Calculated properties

r2SCAN+rVV10 run on 180° domain wall on the (112̄0) plane in wurtzite GaN, armchair domain wall between opposite polarities, -3% biaxial strain transverse to the polar axis (remark: not checked against measurements) finished: domain wall energy = 476.5 mJ/m², domain-wall migration barrier per unit area = 407.4 mJ/m², electric field at which the barrier to whole-wall motion vanishes at 0 K = 32 MV/cm, domain-to-domain polarization change, ΔP = 294.6 μC/cm2
r²SCAN run on 180° (100) wall between ferroelectric domains of Pca21 orthorhombic ZrO₂, with the tetragonal pattern reversed and the polar layers in register, at +2% biaxial strain across the polar axis (remark: not checked against measurements) finished: domain wall energy = 352 mJ/m², domain-wall propagation barrier for one step of the whole wall, O crossing the cation plane = 13.4 mJ/m², ΔP across the domain wall (oxygen crossing the cation plane) = 145.1 μC/cm2
HSE06 on r2SCAN+rVV10 geometries run on 180° (010) wall between ferroelectric domains of Pca21 orthorhombic Hf₀.₅Zr₀.₅O₂, with the tetragonal pattern reversed and the polar layers in register, which is locally Pbca, cations ordered in planes that alternate along c (remark: not checked against measurements) finished: domain wall energy = -9.4 mJ/m², Eb for whole-wall migration by one step, oxygen staying within its cation tetrahedron = 510.4 mJ/m²
r2SCAN+rVV10 run on 180° (010) wall between ferroelectric domains of Pca21 orthorhombic HfO₂, tetragonal motif and polar-layer registry both preserved, strains εaa = -1.5% and εbb = 0% transverse to the polarization (remark: not checked against measurements) finished: domain wall energy = 445.1 mJ/m², Eb for whole-wall migration by one step, oxygen staying within its cation tetrahedron = 55.0 mJ/m², critical electric field for barrier-free sideways motion of the whole domain boundary at 0 K, with no O leaving its cation tetrahedron = 3.6 MV/cm, difference in polarization between the two sides of the wall, O staying in its cation tetrahedron = 112.6 μC/cm2, excess length normal to the domain wall = 8 pm